Simulation summary

compound  symmetry  system  theory  strain along the (110) plane normal [%]
B2FeNi  I-4m2  -1.5% equibiaxial strain in (110)  GGA-PBEsol  1.125
CaLaSn6  P4/mmm  +1% equibiaxial strain in (110)  GGA-PBEsol  -0.601
elemental iron  I4/mmm  -3.6% equibiaxial strain in (110)  GGA-PBE  3.699
Si2Sn  I-4m2  -0.8% equibiaxial strain in (110)  r²SCAN  0.642